{"formula": "monoclinic HfO₂ (011) twin boundary, La on Hf site", "case": "charge state q = -1, one solute per 1.13 nm² of boundary", "xc": "DD-PBE0", "remark": "not checked against measurements; no finite-size charge correction; the two grains differ in potential", "lowest segregation energy, referenced to a substitutional site in bulk HfO₂ (negative values favour segregation) [eV]": -1.41}